PET-OMat-S (machine-learned potential) predicts that the lanthanum tungsten nitride LaWN2 in P4/mmm has a formation energy from the elements of -1.09 eV per atom.
PET-OMat-S (machine-learned potential) predicts that the lithium copper aluminum selenide LiCuAl2Se4 in I-4 has a formation energy from the elements of -0.86 eV per atom.
DFT-HSE06 gives TaNb3Co2Ni2 intermetallic in I4mm ((1,1) superlattice) a formation energy from the elements of 0.06 eV per atom.
DFT-r2SCAN gives SiTe2 in Pa-3 a formation energy from the elements of 0.26 eV per atom.
optPBE-vdW gives Fe6AlCd in Pm-3 (1 + 1 superlattice) a formation energy from the elements of 0.13 eV per atom.
SCAN+rVV10 predicts that MoSe2F in R-3m (remark: doubtful: it includes the strain energy of another functional's geometry) has a formation energy from the elements of -0.54 eV per atom.
DFT-PBEsol predicts that the chromium hafnium nitride CrHfN2 in I4_1/amd has a formation energy from the elements of -1.27 eV per atom.
DFT-r2SCAN gives Cr6CoRh intermetallic in Pm-3 ((1,1) superlattice) a formation energy from the elements of 0.29 eV per atom.